First-principles data

With DFT-PBEsol, we obtain for the solute In on the (0001) surface of elemental ruthenium [No. 194] (unreconstructed vicinal (011̄9) surface with alternating A and B steps, mean terrace width 10.5 Å, In adatom attached to the close-packed B step (triangular microfacet), one In per 8.1 Å of step length) (remark: converged only to about 0.04 eV) a change in work function (Φ − Φ_clean) of -0.05 eV. With DFT-PBEsol, we obtain for adsorbed atomic F on the (111) surface of copper [No. 225] (F adsorbed in the fcc site at the terrace center, coordinated to 3 terrace Cu atoms, on unreconstructed stepped (557) with 12.4 Å terraces and close-packed, square-microfacet A steps, one F every 7.6 Å along the step direction) (remark: converged only to about 0.04 eV) a change in work function (Φ − Φ_clean) of 0.18 eV. Calculations on adsorbed atomic F on the (110) surface of molybdenum [No. 229] (unreconstructed vicinal (5 4 1̄) surface, steps along [11̄1], terrace width 11.5 Å, one F per 8.1 Å of step length, F at a mid-terrace site coordinated to 3 terrace Mo) with DFT-PBEsol (remark: converged only to about 0.04 eV) yield a change in work function (Φ − Φ_clean) of -0.02 eV.